DFT results

Hf2CrPt (space group P4/mmm, No. 123) by SevenNet-0 (machine-learned potential) (remark: doubtful: it relaxed to a cell whose proportions differ from the given one's by over 8%) -> compression modulus 173 GPa
Ag2Bi2O2SSe (space group P4mm, No. 99) by r2SCAN+D3(BJ) -> electron effective mass 0.24 m_e
V9Cu (space group Cmmm, No. 65) by PET-OMat-S (machine-learned potential) -> VRH shear modulus G 30.61 GPa, Hill Young's modulus E_H 86.45 GPa, isotropic Poisson ratio (VRH) 0.412, polycrystalline longitudinal elastic wave velocity v_l 5.607 km/s, speed of sound (shear waves, polycrystal) 2.166 km/s, elastic-constant Debye temperature T_D 308.7 K
LiAgCrO4 (space group I-4) by DFT-PBEsol -> median photon energy hν for optical transitions 4.159 eV
L12 UIn3 by DFT-PBEsol (remark: not the ground state) -> elastic stiffness constant C12 56.84 GPa, elastic stiffness constant C44 55.38 GPa, maximum spin magnetic moment on a single atom 2.244 μ_B, isotropic Poisson ratio (VRH) 0.260, polycrystalline longitudinal elastic wave velocity v_l 3.689 km/s, speed of sound (shear waves, polycrystal) 2.101 km/s; vs experiment: ordered moment 1 μB (AuCu3 type, for U, neutron diffraction or Mössbauer)
C8H6O2 (space group P2_1/c, No. 14) by HSE06+D3(BJ) -> calculated lowest direct bandgap 3.846 eV
CaMnRuSi2 (space group I-4m2, No. 119), spins 120° spiral by DFT (LDA) -> net magnetic moment μ 0.00 μB/atom
TiWInC (space group P6_3mc, No. 186) by hybrid DFT (HSE06) -> near-Fermi-level density of states (DOS, window half-width ≈ 0.2 eV) 0.311 states/eV per atom, VRH shear modulus G 117.5 GPa, Hill Young's modulus E_H 288.7 GPa, elastic stiffness constant C11 339.5 GPa, elastic stiffness constant C12 84.74 GPa, elastic stiffness constant C13 109.5 GPa
NiZrO3 (space group R-3), on the lattice of NiTiO3 by hybrid DFT (HSE06) -> maximum spin magnetic moment on a single atom 1.706 μ_B
C4H12I4N2 (space group P-1), at 3 GPa by hybrid DFT (HSE06) -> calculated band-gap energy 2.63 eV
In4AuSb5 (space group R-3m, No. 166) by PET-MAD-S 1.6 (machine-learned potential) -> lowest optical phonon frequency at Γ (imaginary shown as negative) 27.86 1/cm
SrCuCl4 (space group I4/mcm, No. 140) by DFT (r2SCAN) -> maximum spin magnetic moment on a single atom 0.556 μ_B
Ta3Cu5 (space group P4/mmm) by DFT (r2SCAN) -> ΔH_f 0.12 eV atom⁻¹
MgB4 (space group Pnma) by DFT-PBEsol -> electron effective mass 0.45 m_e
gamma-Li3PO4, +2% biaxial strain in the (010) plane by DFT (r2SCAN) -> lowest optical phonon frequency at Γ (imaginary shown as negative) 88.98 1/cm
1T-HfS2 (space group P-3m1, No. 164), +2% uniaxial strain along [0001] by rev-vdW-DF2 -> electron effective mass 0.56 m_e
CuAlSiTe4 (space group I-4, No. 82) by hybrid DFT (HSE06) -> volume 29.7 Å^3/atom
In4NSb3 (space group R3m), at 6 GPa by hybrid DFT (HSE06) -> calculated band-gap energy 0.00 eV
TiZr2S5Se (space group Cm, No. 8), -2.25% biaxial strain in the (001) plane by r2SCAN+D3(BJ) -> maximum first-shell bond length around sulfur 2.574 Å, perpendicular strain ε_⊥ along the (001) normal 1.498 %
ScGa2AlN4 (space group I-4) by hybrid DFT (HSE06) -> volume 11.9 Å^3/atom
C34H30N4S2 (space group P-1, No. 2) by r2SCAN+D4 -> calculated lowest direct bandgap 0.764 eV
HfTi2Se6 (space group C2/m, No. 12), -0.8% biaxial strain in the (001) plane by DFT (r2SCAN) -> maximum first-shell bond length around titanium 2.596 Å, perpendicular strain ε_⊥ along the (001) normal 1.046 %
V3Cr4 (space group R-3) by DFT-PBEsol -> volume 11.8 Å^3/atom
Al8N7As (space group Fmm2, No. 42) by DFT-PBEsol -> lowest optical phonon frequency at Γ (imaginary shown as negative) 139.9 1/cm